First-principles data

Formula	Symmetry	experimental value	Method	Result
Au₂La₆N	#14	-	r²SCAN	magnetic polarization J 0.028 T; spin polarization ratio at the Fermi level 3 %
InLa₃Ge₂	#71	-	r²SCAN	magnetic polarization J 0.012 T; spin polarization ratio at the Fermi level 9 %
NiSe4	P21/c	-	r2SCAN+rVV10	magnetic polarization J 0.049 T; spin polarization ratio at the Fermi level 26 %
Fe₂CaSiP	#107	-	r²SCAN	magnetic polarization J 0.76 T; spin polarization ratio at the Fermi level 53 %
CeGdPd2P2	P-3m1	-	r²SCAN	magnetic polarization J 0.79 T; spin polarization ratio at the Fermi level 70 %
Ir₃Rh₂Cr₃	#71	-	r²SCAN	magnetic polarization J 0.24 T; spin polarization ratio at the Fermi level 17 %
AuHgAg₂F₈	#2	-	r²SCAN	magnetic polarization J 0.066 T; spin polarization ratio at the Fermi level -100 %
CuCo₂Hf	#123	-	r²SCAN	magnetic polarization J 0.19 T; spin polarization ratio at the Fermi level -86 %
Rh₅Fe₃	#65	-	r²SCAN	magnetic polarization J 1.43 T; spin polarization ratio at the Fermi level 21 %
Ru₆Ta₅Mg	#71	-	r²SCAN	magnetic polarization J 0.051 T; spin polarization ratio at the Fermi level 40 %
SnMn₂CsCl₈	#147	-	r2SCAN+U+rVV10	magnetic polarization J 0.31 T
Pt₆Co₂Fe	#69	-	r²SCAN	magnetic polarization J 0.84 T; spin polarization ratio at the Fermi level -26 %
Pu₂HBr₃	#12	-	r2SCAN+U	magnetic polarization J 0.83 T; spin polarization ratio at the Fermi level 100 %
PuLa₂S₃	#164	-	r²SCAN	magnetic polarization J 0.44 T; spin polarization ratio at the Fermi level 17 %
Fe₄NiZnO₈	#160	Ni0.5Zn0.5Fe2O4 (alloy, spinel, Fd-3m): saturation magnetisation 0.4946 T (ceramic, at 10 kOe, 1.11% porosity, vibrating sample magnetometer)	r2SCAN+U	magnetic polarization J 1.39 T
Rh₂CrTi₃	#123	-	r²SCAN	magnetic polarization J 0.065 T; spin polarization ratio at the Fermi level -27 %
kappa-phase V₄Hf₉S	-	-	r²SCAN	magnetic polarization J 0.008 T; spin polarization ratio at the Fermi level -3 %
GaInZrSc	#99	-	r²SCAN	magnetic polarization J 0.084 T; spin polarization ratio at the Fermi level 28 %
V₄CoNiO₁₂	#1	-	r2SCAN+U	magnetic polarization J 0.24 T
Sc₂LiCl₆	#146	-	r²SCAN	magnetic polarization J 0.056 T
Ce₃PbK₃S₈	#166	-	r2SCAN+rVV10	magnetic polarization J 0.027 T; spin polarization ratio at the Fermi level 100 %
MnSrKBr₆	#163	-	r2SCAN+U+rVV10	magnetic polarization J 0.15 T; spin polarization ratio at the Fermi level 100 %
TiVCo2	P4/mmm	-	r²SCAN	magnetic polarization J 0.70 T; spin polarization ratio at the Fermi level 82 %
Fe₃SrBa₄O₁₂	#229	-	r2SCAN+U	magnetic polarization J 0.47 T; spin polarization ratio at the Fermi level -53 %